{"formula": "Sc3O2Se2", "sg": "R-3m", "xc": "DFT-r2SCAN", "formation enthalpy [eV atom⁻¹]": -2.8}
{"formula": "four-layer hexagonal BaRuO3", "xc": "DFT-r2SCAN", "ρ [g cm⁻³]": 6.97, "formation energy with respect to competing phases [meV per atom]": -29, "cohesive energy per atom [eV atom⁻¹]": 5.42, "electronic DOS g(EF) [per eV per atom]": 0.33}
{"formula": "GdBi11O12(SO3)6", "sg": "P1", "xc": "DFT-r2SCAN", "bulk modulus K [GPa]": 61}
{"formula": "KNbN2 (potassium niobium nitride)", "sg": "P4_12_12", "xc": "DFT-r2SCAN", "mean atomic volume [A^3/atom]": 19}
{"formula": "InGaTeO6", "sg": "P321", "xc": "DFT-r2SCAN", "shear modulus [GPa]": 90, "modulus of elasticity [GPa]": 234}
{"formula": "LaB6", "sg": "Pm-3m", "xc": "DFT-r2SCAN", "formation enthalpy [eV atom⁻¹]": -0.6, "measured": "formation enthalpy -400.4 kJ/mol, or -0.5928 eV/atom (298 K, solution calorimetry in Pt)"}
{"formula": "NiV2MoO9", "sg": "C2/m", "xc": "r2SCAN+U+rVV10", "bulk modulus K [GPa]": 71}
{"formula": "TaO(AsO4)", "sg": "Pnma", "xc": "DFT-r2SCAN", "EST (electron) [eV]": 0.37, "self-trapped electron level depth [eV]": 0.96, "EST (electron localised on a metal or metalloid) [eV]": 0.37}
{"formula": "Y3As5O12", "sg": "R3", "xc": "DFT-HSE06", "formation enthalpy [eV atom⁻¹]": -2.2}
{"formula": "ZnFe7O12 (zinc iron oxide)", "sg": "P-1", "xc": "r2SCAN+U", "formation energy with respect to competing phases [meV per atom]": 40}
{"formula": "Fe10Ga4Te3 (iron gallium telluride)", "sg": "P6_3/m", "xc": "DFT-r2SCAN", "mean atomic volume [A^3/atom]": 16}
{"formula": "GdMgSn", "sg": "I4/mmm", "case": "(112) surface", "xc": "DFT-r2SCAN", "specific surface energy [J/m^2]": 0.9}
{"formula": "AcS (actinium sulfide)", "sg": "Fm-3m", "xc": "RPA on RPBE's orbitals, for r2SCAN+rVV10's lowest face", "surface energy in the random phase approximation [J/m^2]": 0.75}
{"formula": "BaCa7N4Br4", "sg": "R3m", "xc": "DFT-r2SCAN", "net magnetic moment μ [μB per atom]": 0.0}
{"formula": "Sc4P3 (scandium phosphide)", "sg": "R-3m", "case": "(01-18)-oriented surface", "xc": "DFT-r2SCAN", "specific surface energy [J/m^2]": 0.9}
{"formula": "Y3ZnPO3F2", "sg": "R-3m", "case": "interstitial H", "xc": "the study of a defect in DD-RSH-CAM (with r2SCAN's lattice and size correction)", "EC − ED (DD-RSH-CAM) [eV]": 2.15, "acceptor charge transition level (CTL) of the defect above EV in DD-RSH-CAM [eV]": 0.53, "depth of the deepest CTL from the closest band edge (DD-RSH-CAM functional) [eV]": 0.53, "formation energy of interstitial H⁺ with the Fermi level at the valence band maximum (DD-RSH-CAM, H2 gas reference) [eV]": 1.06}
{"formula": "Zn5OS4", "sg": "P1", "xc": "DFT-HSE06", "calculated energy gap [eV]": 2.8}
{"formula": "Hf4NbC4N", "sg": "Imm2", "xc": "DFT-r2SCAN", "bulk modulus K [GPa]": 265}
{"formula": "SrCa(O2)2", "sg": "C2", "xc": "DFT-r2SCAN", "bulk modulus K [GPa]": 92}
{"formula": "Ir2PbSn3Ge2 (iridium lead tin germanide)", "sg": "P2_1/c", "xc": "DFT-r2SCAN", "net magnetic moment μ [μB per atom]": 0.0}
{"formula": "Ca7Al4Ge6 (calcium aluminum germanide)", "sg": "Cmmm", "xc": "DFT-r2SCAN", "ρ [g cm⁻³]": 3.32, "formation energy with respect to competing phases [meV per atom]": 48, "cohesive energy per atom [eV atom⁻¹]": 3.66, "electronic DOS g(EF) [per eV per atom]": 0.25}
{"formula": "Ti16NiPt16Ge16 (titanium nickel platinum germanide)", "sg": "I-43m", "xc": "DFT-r2SCAN", "mean atomic volume [A^3/atom]": 17}
{"formula": "Tl2Pb2O3", "sg": "R-3m", "xc": "vdW-DF3-opt2", "energy cost of exfoliation per unit area (ΔE_exf) [meV/Å²]": 19.4, "monolayer ionization potential [eV]": 4.25, "net magnetic moment per unit area of a freestanding monolayer [μB per nm²]": 0, "calculated offset of the lowest direct gap above the band gap Eg in a free-standing single layer [eV]": 0.00, "calculated band gap shift of the free-standing single layer relative to the bulk [eV]": 0.16}
{"formula": "LaAuO2", "sg": "R-3m", "xc": "DFT-HSE06", "calculated smallest direct gap [eV]": 3.83, "calculated fundamental gap including spin–orbit effects [eV]": 3.45}